Task: estimate the HSE06 hybrid DFT result for PtNiSi4 (#166).
Answer: volume 14.5 Å³ per atom

Task: estimate the r2SCAN meta-GGA result for TaZr2C3 (#129).
Answer: formation energy -0.96 eV per atom

Q: What does rVV10 give for Au2BrI (P-421m) (at 0.5 GPa)?
A: The lowest optical phonon at the zone centre (negative if imaginary) is 22.10 cm⁻¹.

Q: What does vdW-DF2 give for HfPbS3Te (#156)?
A: The volume is 29.6 Å³ per atom.